| compound | symmetry | case | method | remark | result |
|---|---|---|---|---|---|
| monoclinic Ag4C4N4Te3S | Pm | +3% (001) biaxial strain | HSE06 | - | theoretical E_gap 2.65 eV |
| Hf2CAs | P63/mmc | - | PBEsol | without LO-TO splitting | top zone-centre optical mode 539 1/cm |
| trigonal TiHf4Se8Te2 | P3m1 | - | vdW-DF-C09 | - | density of states N(E) averaged over approximately E_F ± 0.4 eV 0.277 states/eV per atom |
| ScAg2Zn | Fm-3m | - | PBEsol | - | min. optical phonon freq. at Γ (imag. as negative) 97.64 1/cm |
| tetragonal PbGe3 | P-4m2 | -0.5% (110) biaxial strain | PET-OMat-S (machine-learned potential) | - | cell volume per atom 28.4 A^3/atom |
| orthorhombic RuCaN3 | Cmcm | - | r2SCAN | - | cell volume per atom 13.7 A^3/atom |
| HfZr2S3Se3 | R3 | -0.5% uniaxial strain along [11-20] | PET-MAD-S 1.6+D3(BJ) (machine-learned potential) | - | cell volume per atom 23.8 A^3/atom |
| monoclinic Sr2TeSeV4O16 | C2/m | at 1.5 gigapascals | SevenNet-0 (machine-learned potential) | - | cell volume per atom 15.3 A^3/atom |